Simulation summary

[r2SCAN] Ga3Au2La (P6/mmm): calculated band gap with SOC = 0.00 eV
[r2SCAN] La2IrPdAs2O2 (P-4m2): calculated band gap with SOC = 0.00 eV
[r2SCAN] Au2Ag3Pd3 (Pmmm): calculated band gap with SOC = 0.00 eV
[HSE06] CaBa3Te2O9 (P-3m1): calculated band gap with SOC = 0.00 eV
[r²SCAN+rVV10] Sb3Te (Pmm2): calculated band gap with SOC = 0.00 eV
[HSE06] Sc4CTe2Se (P2/m): calculated band gap with SOC = 0.00 eV
[r2SCAN] VMnIr6 (P-6m2): calculated band gap with SOC = 0.00 eV
[r2SCAN] VTa6Ti2 (C2/m): calculated band gap with SOC = 0.00 eV
[r²SCAN+rVV10] RuCrSb6 (C2/m): calculated band gap with SOC = 0.00 eV
[r2SCAN] CdIrGd4 (F-43m): calculated band gap with SOC = 0.00 eV
[r2SCAN] Bi2PtRh (P-3m1): calculated band gap with SOC = 0.00 eV
[r²SCAN+rVV10] AgSbBrCl6 (C2): calculated band gap with SOC = 0.00 eV
[r2SCAN] Re5Tb12C15 (P-62m) (remark: 4f levels left out): calculated band gap with SOC = 0.00 eV
[r2SCAN] Pb13Rh4Eu3 (Pm-3n): calculated band gap with SOC = 0.00 eV
[HSE06] In3Bi3S8 (R-3m): calculated band gap with SOC = 0.00 eV
[HSE06] Sn3Te2Se (P-3m1): calculated band gap with SOC = 0.12 eV
[r²SCAN+rVV10] Ag5MnTe6 (C2/m): calculated band gap with SOC = 0.00 eV
[r²SCAN+U] Mn3GdRa4O12 (R-3m): calculated band gap with SOC = 0.00 eV
[r2SCAN] Sc6CSb2 (Fm-3m): calculated band gap with SOC = 0.00 eV
[r2SCAN] AuRh2CoLa6 (R3): calculated band gap with SOC = 0.00 eV
[r2SCAN] SnIn4La5 (P4/mmm): calculated band gap with SOC = 0.00 eV
[HSE06] Ag2TlCs2Br7 (I4/mmm): calculated band gap with SOC = 0.00 eV
[HSE06] Ba4PI2Br (P2/m): calculated band gap with SOC = 0.00 eV
[r2SCAN] Pt3NiY2Ge4 (P-4m2): calculated band gap with SOC = 0.00 eV
[r2SCAN] Ag4Pt7 (C2/m): calculated band gap with SOC = 0.00 eV
[r2SCAN] Au4Pd7Hf (P-1): calculated band gap with SOC = 0.00 eV
[r2SCAN] NpNF (Pmmn): calculated band gap with SOC = 0.22 eV
[r2SCAN] Mo2W (C2/m): calculated band gap with SOC = 0.00 eV
[r2SCAN] Ce2TiTaN5 (Cmc21): calculated band gap with SOC = 0.00 eV
[r2SCAN] Pt2Ni5Fe (Pbam): calculated band gap with SOC = 0.00 eV
[HSE06] ordered W0.875Mo0.125Se2 (P-6m2): calculated band gap with SOC = 1.39 eV
[r2SCAN] AlNbTa6 (Cmmm): calculated band gap with SOC = 0.00 eV